Calculated properties

With DFT (r2SCAN), we obtain for NiMnLaSi$_{2}$ (I$\bar{4}$m2, No. 119) a shear modulus μ of 67.6 GPa, a modulus of elasticity in tension of 168 GPa, a Poisson ratio of 0.25, a crystallographic density D$_{x}$ of 5.92 g/cm^3, a bulk modulus −V(∂P/∂V) of 110 GPa and a universal anisotropy of 0.18.